Calculated properties

Within HSE06, vanadium at the In position in bixbyite In2O3 (Ia-3, no. 206) (charge 0, spin 1, on the In site with 6 O at a mean 2.19 Å, about C2 symmetry, nucleus: In with 6 O at 2.14 to 2.23 Å, 3.33 Å from the atom with the most spin, mean of 2 alike) (remark: rough, as it's sensitive to the k-mesh; the isotropic part lacks core polarization) is found to have a principal ¹¹⁵In hyperfine value (smallest in size) of 58.4 MHz, a principal ¹¹⁵In hyperfine value (middle in size) of 58.5 MHz and a principal ¹¹⁵In hyperfine value (largest in size) of 62.1 MHz.
C on P's site next to P on In's site in zinc-blende InP (F-43m) (charge 0, spin 1/2, about Cs symmetry, nucleus: In with 4 P at 2.56 to 2.57 Å, 6.57 Å from the atom with the most spin) was studied in HSE06 (remark: the isotropic part lacks core polarization), where its principal ¹¹⁵In hyperfine value (smallest in size) equals 81.4 MHz, its principal ¹¹⁵In hyperfine value (middle in size) equals 82.3 MHz and its principal ¹¹⁵In hyperfine value (largest in size) equals 91.1 MHz.